DFT results

Task: estimate the r2SCAN meta-GGA result for Zr8C4N3 (C2/m) (remark: 100% if the elements aren't told apart).
Answer: percentage of total facet area from the dominant form in the equilibrium morphology 33 %

Task: estimate the r2SCAN meta-GGA result for the zirconium zinc nitride Zr4Zn2N (Fd-3m).
Answer: net spin moment 0.00 μB/atom